Simulation summary

PBEsol on HSE06 geometries gives a Ta atom occupying a Zr lattice site next to an Y atom occupying a Zr lattice site in baddeleyite (ZrO2) (charge +1, spin 1/2, about C1 symmetry, nucleus: Zr with 7 O at 2.03 to 2.34 Å, 2.17 Å from the atom with the most spin) (remark: the isotropic part is numerically unsure by about 3 MHz; the isotropic part lacks core polarization) an isotropic hyperfine parameter a for zirconium-91 of 6.95 MHz.